Calculated properties

compound; functional; remark; result
amorphous La2Si2O7 on Si; r²SCAN with hybrid band edges; "a learned potential made the glass; this method failed its lab check"; "ΔE_c (La₂Si₂O₇ relative to Si) 2.336 eV; ΔE_v (barrier for holes) 3.301 eV"
ScAl₃(111)/Bi₂Se₃(0001) interface; r²SCAN+rVV10 with HSE06 band edges; this method failed a lab check: a barrier's change between two metals on one substrate; p-type Schottky barrier 0.96 eV